[rev-vdW-DF2] TaF3 adsorbed on Al-terminated Al3Ta(110): minimum Ta-Ta bond length between adsorbate and surface = 2.57 Å, closest Ta(ads)–Al(surf) contact = 2.72 Å, closest F(ads)–Al(surf) contact = 1.86 Å, d_max(Ta-F) within the adsorbate = 2.21 Å
[rev-vdW-DF2] Ta(NH)Cl5 adsorbed on the nitrogen-terminated (10-11) face of epsilon-phase TaN: minimum Ta-Ta bond length between adsorbate and surface = 3.31 Å, closest Cl(ads)–Ta(surf) contact = 2.44 Å, closest N(ads)–Ta(surf) contact = 2.10 Å, d_max(Ta-Cl) within the adsorbate = 2.63 Å, adsorbate Ta–N bond length = 2.06 Å, adsorbate N–H bond length = 1.03 Å